Calculated properties

Within PBEsol on r²SCAN+rVV10 geometries, a free-standing (111) film of 6 cation layers cut from polar orthorhombic (Pca21) Hf0.5Zr0.5O2 (polar axis c, Hf and Zr in alternate planes, with 1 × (OH⁻ added on the positive face and H⁺ added on the negative face), doped with 1 Ge for Hf per 45 Å² cell, dopants in the middle layers) (remark: not checked against measurements) is found to have a solution energy (taking up rutile GeO2 and giving off monoclinic HfO2) of 1.021 eV per Ge.
Within one-shot HSE06 on r²SCAN+rVV10 orbitals and geometries, a free-standing ZrO$_{2}$ slab (parent phase: tetragonal P42/nmc, orientation: (101), cation layers: 6) (indexed on a 3.6 × 3.6 × 5.2 Å cell, with 2 H2O taken up on each face, doped with 1 Ge for Zr per 45 Å² cell, dopants in the middle layers) (remark: not checked against measurements) is found to have a solution energy (taking up rutile GeO2 and giving off monoclinic ZrO2) of 0.351 eV per Ge.